Calculated properties

When Mg6SiO8 in #186 is calculated with DFT (PBE), the computed band gap is 0.88 eV.

We ran DFT (PBE) on cubic perovskite CaSnO3 and found that its computed band gap is 1.85 eV. When CaSnO3 (orthorhombic perovskite) is measured, the band gap is 4.4 eV.